Computed values

r²SCAN+D3(BJ) run on BeSnP2 (space group No. 122) finished: mean atomic volume = 19.6 Å^3/atom
GGA-PBEsol run on NaCdSb (space group No. 62) finished: mean atomic volume = 26.3 Å^3/atom